Crystal; Case; Functional; Remark; Result
Mo(110), with half a layer of O in threefold hollows (2×1); O atom (bonded to C, and to 2 Mo of the surface) of intact adsorbed CoCp(CO)2, coverage 0.89 per nm²; RPBE ΔSCF on r2SCAN+rVV10 geometries; its lab check passed, but had no case like this; BE(O 1s) relative to the Fermi edge with single-line experimental calibration 531.47 eV
TiN(111)/orthorhombic Hf0.5Zr0.5O2/TiN(111) stack with 5.6 additional O atoms per nm²; "O atom (bonded to 2 Zr at 2.08 to 2.28 Å and 2 Hf at 2.16 to 2.21 Å; 2.4 Å from the defect's centre; 4.1 Å into the orthorhombic Hf0.5Zr0.5O2 from the electrode's outer plane that the polarization points away from) at an O vacancy (3.8 Å into the orthorhombic Hf0.5Zr0.5O2 from the electrode's outer plane that the polarization points away from) in a stack"; r2SCAN ΔSCF; "atoms' shifts narrowly missed their lab check; one small model of the interface; the oxide has a head-to-head domain wall; the oxide's binding energies are probably too high"; O 1s XPS peak position in binding energy (EF = 0, calibrated to one measured peak) 531.81 eV
hydroxylated monoclinic ZrO2(-111) slab carrying 2.3 terminal OH groups, 2.3 bridging OH groups and 2.3 H2O molecules per square nanometer of surface; "surface O atom (bonded to 4 Zr; 3.2 Å below the surface's top heavy atom; one of 6 alike)"; HSE06 ΔSCF on r2SCAN+rVV10 geometries; its lab check passed, but had no case like this; "O 1s photoelectron peak position on a vacuum-referenced binding-energy scale calibrated with one experimental line 534.99 eV; O 1s chemical shift referenced to the substrate's own O 1s line 0.49 eV"
amorphous SiO2 with 4.1 OH per nm²; "surface O atom (bonded to H and Si, and to Al of the adsorbate; donating an H bond to O; 1.5 Å below the adsorbate-free surface's top heavy atom) beside intact adsorbed Al(NMe2)3, coverage 0.69 per nm²"; HSE06 ΔSCF on r2SCAN+rVV10 geometries; "its lab check passed, but had no case like this; one small patch, and a learned potential made the glass; the surface is metastable, as it has a lower form; at best metastable, as a reacted form is lower"; "binding energy Eb of the oxygen 1s level with respect to the vacuum level of the surface without adsorbates (calibrated to one measured line) 539.18 eV; O 1s chemical shift referenced to the substrate's own O 1s line 1.01 eV"